Computed values

DD-PBE0 on HSE06 geometries predicts that the oxygen vacancy adjacent to germanium at the aluminum position (VO–GeAl) in alpha-alumina (R-3c) (charge 0, spin 1/2, about C1 symmetry, nucleus: Ge with 3 O at 1.95 to 2.20 Å, part of the defect and with the most spin) (remark: the isotropic part lacks core polarization) has an isotropic hyperfine coupling A_iso of the ⁷³Ge nucleus of -858 MHz and a ⁷³Ge dipolar hyperfine constant T (A∥ = a_iso + 2T) of -5.34 MHz.

r2SCAN on HSE06 geometries predicts that the oxygen self-interstitial adjacent to germanium at the silicon position (O_i–Ge_Si) in α-quartz silica (charge +2, spin 1, about C1 symmetry, nucleus: Ge with 4 O at 1.69 to 1.91 Å, part of the defect, 3.3 Å from the atom with the most spin) (remark: the isotropic part lacks core polarization) has an isotropic hyperfine coupling A_iso of the ⁷³Ge nucleus of 0.41 MHz and a ⁷³Ge dipolar hyperfine constant T (A∥ = a_iso + 2T) of -0.07 MHz.

HSE06 predicts that a single vacancy (VGe) in germanium-I (at the measured lattice, charge -3, spin 1/2, about C1 symmetry, nucleus: Ge with 4 Ge at 2.46 to 2.51 Å, 5.68 Å from the atom with the most spin) (remark: probably depends on the cell's size; sensitive to the k-mesh; the isotropic part lacks core polarization) has an isotropic hyperfine coupling A_iso of the ⁷³Ge nucleus of -5.62 MHz and a ⁷³Ge dipolar hyperfine constant T (A∥ = a_iso + 2T) of -1.12 MHz.

r2SCAN on HSE06 geometries gives the silicon vacancy adjacent to carbon at the silicon position (VSi–CSi) in zinc blende Si0.5Ge0.5 (F-43m) (an ordered alloy, charge +1, spin 1/2, about Cs symmetry, nucleus: Ge with 1 C at 2.08 Å and 3 Si at 2.44 Å, 3.41 Å from the atom with the most spin) (remark: sensitive to the k-mesh; the isotropic part lacks core polarization) an isotropic hyperfine coupling A_iso of the ⁷³Ge nucleus of -9.33 MHz and a ⁷³Ge dipolar hyperfine constant T (A∥ = a_iso + 2T) of -1.43 MHz.

DD-PBE0 on HSE06 geometries gives the oxygen vacancy adjacent to nitrogen at the oxygen position (VO–NO) in argutite (germanium dioxide) (charge +2, spin 1/2, about C2v symmetry, nucleus: Ge with 4 O at 1.76 to 1.88 Å and 1 N at 1.86 Å, 1.86 Å from the atom with the most spin, mean of 2 alike) (remark: the isotropic part lacks core polarization) an isotropic hyperfine coupling A_iso of the ⁷³Ge nucleus of 22.3 MHz and a ⁷³Ge dipolar hyperfine constant T (A∥ = a_iso + 2T) of 0.49 MHz.

DD-PBE0 on HSE06 geometries predicts that the silicon self-interstitial adjacent to a germanium substitutional (Si_i–Ge_Si) in diamond cubic silicon (Fd-3m) (charge +1, spin 1/2, about Cs symmetry, nucleus: Ge with 4 Si at 2.39 to 2.43 Å, part of the defect, 3.09 Å from the atom with the most spin) (remark: this charge is never the stable one; the isotropic part lacks core polarization) has an isotropic hyperfine coupling A_iso of the ⁷³Ge nucleus of -8.90 MHz and a ⁷³Ge dipolar hyperfine constant T (A∥ = a_iso + 2T) of -0.60 MHz.

DD-PBE0 on HSE06 geometries predicts that Ge on Ga's site next to a vacancy of Ga in wurtzite GaN (P63mc) (charge +1, spin 3/2, about C1 symmetry, nucleus: Ge with 4 N at 1.81 to 1.90 Å, part of the defect, 5.13 Å from the atom with the most spin) (remark: the ground state is unsure; the isotropic part lacks core polarization) has an isotropic hyperfine coupling A_iso of the ⁷³Ge nucleus of 0.98 MHz and a ⁷³Ge dipolar hyperfine constant T (A∥ = a_iso + 2T) of -0.02 MHz.